Relaxed structures from a DFT study of the etch step (*Ge)(*GeH)2GeBr + HBr(g) → (*GeH)2GeBr2 + *GeH (HBr breaking the Ge-Ge back bond) on Ge(110), with one H on each top Ge atom

They can include metastable forms, forms that only their symmetry keeps from distorting, and reference structures, such as a clean host or a free molecule. Many lattices were held, and may come from another functional. Learned potentials proposed many of the starting structures, and made any amorphous part.

A slab (2 Br, 60 Ge and 24 H atoms), relaxed in r2SCAN+rVV10 with the first 24 atoms held:
86
Lattice="11.9997 0 0 0 11.3135 0 0 0 27.5" pbc="T T F"
H 2 0.518 6
H 6 0.518 6
H 10 0.518 6
H 0 3.724 6
H 4 3.724 6
H 8 3.724 6
H 2 6.175 6
H 6 6.175 6
H 10 6.175 6
H 0 9.381 6
H 4 9.381 6
H 8 9.381 6
Ge 2 1.414 7.253
Ge 6 1.414 7.253
Ge 10 1.414 7.253
Ge 0 2.828 7.253
Ge 4 2.828 7.253
Ge 8 2.828 7.253
Ge 2 7.071 7.253
Ge 6 7.071 7.253
Ge 10 7.071 7.253
Ge 0 8.485 7.253
Ge 4 8.485 7.253
Ge 8 8.485 7.253
Ge 0 4.241 9.24
Ge 4.002 4.242 9.237
Ge 7.998 4.242 9.237
Ge 2 5.654 9.238
Ge 6 5.656 9.237
Ge 9.999 5.655 9.239
Ge 0 9.899 9.237
Ge 4 9.898 9.24
Ge 8.001 9.898 9.24
Ge 2.001 11.311 9.237
Ge 6 11.311 9.237
Ge 10 11.311 9.237
Ge 2 1.403 11.237
Ge 6 1.406 11.239
Ge 10 1.403 11.238
Ge 0.001 2.82 11.233
Ge 3.998 2.825 11.233
Ge 8.002 2.825 11.233
Ge 1.999 7.066 11.235
Ge 6.001 7.066 11.233
Ge 10.003 7.066 11.236
Ge 0.001 8.484 11.233
Ge 4.001 8.484 11.238
Ge 8.001 8.484 11.239
Ge 0.002 4.222 13.236
Ge 3.995 4.247 13.223
Ge 8.006 4.247 13.223
Ge 1.99 5.652 13.231
Ge 6.001 5.658 13.232
Ge 10.012 5.651 13.23
Ge 0.001 9.884 13.24
Ge 2.002 11.302 13.237
Ge 6 11.285 13.232
Ge 10.001 11.302 13.238
Ge 3.996 9.877 13.254
Ge 8.006 9.878 13.255
Ge 6.001 1.487 15.149
Ge 1.998 1.407 15.222
Ge 10.005 1.407 15.222
Ge 0.002 2.799 15.222
Ge 3.974 2.828 15.207
Ge 8.029 2.827 15.207
Ge 1.995 7.062 15.217
Ge 6.001 7.083 15.211
Ge 10.008 7.059 15.217
Ge 8.016 8.449 15.239
Ge 0.001 8.455 15.219
Ge 3.987 8.451 15.239
H 5.998 6.115 16.428
H 2.015 0.51 16.482
H 9.989 0.509 16.483
H 0.001 3.701 16.481
H 4.007 3.72 16.472
H 7.994 3.72 16.471
H 1.984 6.143 16.464
H 10.021 6.14 16.463
H 3.958 9.346 16.493
H 8.045 9.343 16.495
H 0.001 9.362 16.474
Br 6.001 0.217 17.137
H 5.981 6.879 18.368
Br 5.987 8.088 19.122

A slab (2 Br, 60 Ge and 24 H atoms), relaxed in r2SCAN+rVV10 with the first 24 atoms held:
86
Lattice="11.9997 0 0 0 11.3135 0 0 0 27.5" pbc="T T F"
H 2 0.518 6
H 6 0.518 6
H 10 0.518 6
H 0 3.724 6
H 4 3.724 6
H 8 3.724 6
H 2 6.175 6
H 6 6.175 6
H 10 6.175 6
H 0 9.381 6
H 4 9.381 6
H 8 9.381 6
Ge 2 1.414 7.253
Ge 6 1.414 7.253
Ge 10 1.414 7.253
Ge 0 2.828 7.253
Ge 4 2.828 7.253
Ge 8 2.828 7.253
Ge 2 7.071 7.253
Ge 6 7.071 7.253
Ge 10 7.071 7.253
Ge 0 8.485 7.253
Ge 4 8.485 7.253
Ge 8 8.485 7.253
Ge 2.002 -0.001 9.237
Ge 4 4.245 9.235
Ge 7.998 4.244 9.235
Ge 11.997 4.244 9.235
Ge 1.998 5.659 9.237
Ge 5.999 5.659 9.24
Ge 9.999 5.659 9.239
Ge 0 9.904 9.235
Ge 4 9.899 9.239
Ge 8.001 9.899 9.239
Ge 6.001 11.31 9.236
Ge 9.998 11.312 9.236
Ge 2.003 1.405 11.237
Ge 6.002 1.407 11.236
Ge 10 1.406 11.232
Ge 0.002 2.819 11.223
Ge 4.001 2.825 11.227
Ge 8.002 2.827 11.227
Ge 1.997 7.075 11.229
Ge 6.001 7.072 11.237
Ge 10.004 7.073 11.233
Ge -0.001 8.495 11.233
Ge 4 8.49 11.24
Ge 8.002 8.49 11.238
Ge 10.001 0.003 13.238
Ge 0.003 4.226 13.219
Ge 3.998 4.255 13.211
Ge 8.006 4.256 13.21
Ge 1.989 5.655 13.218
Ge 6.001 5.666 13.239
Ge 10.015 5.654 13.222
Ge 11.997 9.891 13.245
Ge 1.999 11.31 13.241
Ge 6.001 11.283 13.23
Ge 3.991 9.883 13.258
Ge 8.011 9.884 13.254
Ge 6.009 1.512 15.127
Ge 1.998 1.42 15.224
Ge 10.011 1.424 15.22
Ge 0.006 2.818 15.213
Ge 3.973 2.842 15.202
Ge 8.04 2.848 15.203
Ge 1.989 7.057 15.207
Ge 6 7.082 15.229
Ge 10.007 7.054 15.213
Ge 3.983 8.444 15.234
Ge 8.015 8.444 15.227
Ge 11.996 8.453 15.22
H 2.009 0.526 16.487
H 9.998 0.524 16.477
H 0.006 3.73 16.463
H 4.016 3.728 16.469
H 7.991 3.738 16.469
H 1.981 6.138 16.454
H 10.017 6.134 16.459
H 6.002 6.158 16.472
H 3.937 9.336 16.494
H 8.059 9.336 16.484
H 11.995 9.353 16.48
Br 5.976 0.244 17.146
H 8.091 11.034 18.33
Br 9.181 10.56 19.133

A slab (2 Br, 60 Ge and 24 H atoms), relaxed in r2SCAN+rVV10 with the first 24 atoms held:
86
Lattice="11.9997 0 0 0 11.3135 0 0 0 27.5" pbc="T T F"
H 2 0.518 6
H 6 0.518 6
H 10 0.518 6
H 0 3.724 6
H 4 3.724 6
H 8 3.724 6
H 2 6.175 6
H 6 6.175 6
H 10 6.175 6
H 0 9.381 6
H 4 9.381 6
H 8 9.381 6
Ge 2 1.414 7.253
Ge 6 1.414 7.253
Ge 10 1.414 7.253
Ge 0 2.828 7.253
Ge 4 2.828 7.253
Ge 8 2.828 7.253
Ge 2 7.071 7.253
Ge 6 7.071 7.253
Ge 10 7.071 7.253
Ge 0 8.485 7.253
Ge 4 8.485 7.253
Ge 8 8.485 7.253
Ge 2.001 0.001 9.238
Ge 10 0.001 9.239
Ge 3.997 4.247 9.241
Ge 7.999 4.245 9.242
Ge 11.998 4.245 9.238
Ge 1.996 5.661 9.24
Ge 5.998 5.656 9.238
Ge 10 5.66 9.24
Ge 0 9.901 9.237
Ge 3.997 9.896 9.238
Ge 8.006 9.895 9.239
Ge 6.002 11.3 9.216
Ge 2.002 1.412 11.236
Ge 5.999 1.401 11.192
Ge 9.998 1.413 11.236
Ge 0 2.827 11.233
Ge 4.005 2.823 11.235
Ge 7.993 2.822 11.236
Ge 1.996 7.069 11.239
Ge 6 7.069 11.233
Ge 10.007 7.067 11.24
Ge 0.001 8.496 11.24
Ge 4 8.485 11.239
Ge 8.003 8.483 11.239
Ge 6 11.275 13.147
Ge 9.986 0 13.233
Ge 0.002 4.215 13.245
Ge 4.017 4.244 13.231
Ge 7.986 4.243 13.23
Ge 1.997 5.645 13.233
Ge 10.007 5.642 13.232
Ge 6.001 5.677 13.244
Ge 0 9.911 13.242
Ge 8.003 9.883 13.246
Ge 2.016 11.311 13.233
Ge 3.999 9.882 13.25
H 6.002 0.945 14.338
Ge 2.024 1.391 15.232
Ge 9.978 1.393 15.234
Ge 0.002 2.77 15.223
Ge 1.991 7.075 15.208
Ge 6.002 7.088 15.234
Ge 10.01 7.073 15.206
Ge 0 8.47 15.204
Ge 3.99 8.457 15.233
Ge 8.012 8.457 15.227
Ge 3.838 3.023 15.347
Ge 8.166 3.025 15.347
Ge 6.002 2.441 16.386
H 3.342 4.096 16.351
H 8.661 4.099 16.35
H 2.032 0.488 16.487
H 9.965 0.49 16.49
H 0.003 3.678 16.478
H 1.965 6.189 16.476
H 6.004 6.156 16.469
H 10.037 6.188 16.474
H -0.001 9.363 16.469
H 3.95 9.354 16.49
H 8.054 9.352 16.485
Br 6.002 0.232 17.172
Br 6.003 3.699 18.366

A slab (2 Br, 60 Ge and 24 H atoms), relaxed in r2SCAN+rVV10 with the first 24 atoms held:
86
Lattice="11.9997 0 0 0 11.3135 0 0 0 27.5" pbc="T T F"
H 2 0.518 6
H 6 0.518 6
H 10 0.518 6
H 0 3.724 6
H 4 3.724 6
H 8 3.724 6
H 2 6.175 6
H 6 6.175 6
H 10 6.175 6
H 0 9.381 6
H 4 9.381 6
H 8 9.381 6
Ge 2 1.414 7.253
Ge 6 1.414 7.253
Ge 10 1.414 7.253
Ge 0 2.828 7.253
Ge 4 2.828 7.253
Ge 8 2.828 7.253
Ge 2 7.071 7.253
Ge 6 7.071 7.253
Ge 10 7.071 7.253
Ge 0 8.485 7.253
Ge 4 8.485 7.253
Ge 8 8.485 7.253
Ge 2.001 0 9.239
Ge 9.999 0.001 9.239
Ge 3.996 4.244 9.243
Ge 8 4.243 9.243
Ge 11.998 4.244 9.238
Ge 1.997 5.66 9.24
Ge 5.998 5.654 9.237
Ge 9.999 5.659 9.24
Ge -0.001 9.901 9.237
Ge 3.995 9.893 9.241
Ge 8.004 9.895 9.239
Ge 6 11.3 9.217
Ge 2.004 1.412 11.238
Ge 6.002 1.402 11.193
Ge 10 1.412 11.238
Ge 0.002 2.827 11.235
Ge 4.007 2.823 11.239
Ge 7.996 2.822 11.239
Ge 1.994 7.066 11.242
Ge 5.999 7.066 11.232
Ge 10.005 7.065 11.241
Ge -0.001 8.495 11.239
Ge 3.998 8.482 11.243
Ge 8.001 8.482 11.239
Ge 6 11.277 13.149
Ge 0.002 4.217 13.248
Ge 4.017 4.242 13.237
Ge 7.986 4.241 13.237
Ge 1.997 5.643 13.236
Ge 10.006 5.643 13.236
Ge 6.002 5.676 13.245
Ge -0.001 9.912 13.24
Ge 8 9.881 13.249
Ge 2.016 11.312 13.235
Ge 9.983 11.311 13.235
Ge 4 9.883 13.25
H 6.002 0.942 14.344
Ge 2.024 1.39 15.237
Ge 9.979 1.39 15.238
Ge 0.002 2.769 15.224
Ge 1.994 7.08 15.209
Ge 6.002 7.087 15.236
Ge 10.011 7.077 15.21
Ge 0.002 8.474 15.204
Ge 3.994 8.46 15.233
Ge 8.011 8.458 15.232
Ge 3.839 3.02 15.355
Ge 8.167 3.024 15.357
Ge 6.003 2.443 16.402
H 3.339 4.095 16.355
H 8.667 4.1 16.356
H 2.03 0.485 16.491
H 9.97 0.485 16.492
H 0.002 3.676 16.479
H 1.967 6.195 16.478
H 6.001 6.156 16.472
H 10.04 6.193 16.479
H 0.002 9.37 16.468
H 3.954 9.356 16.49
H 8.05 9.356 16.488
Br 6.002 0.237 17.195
Br 6 3.707 18.378
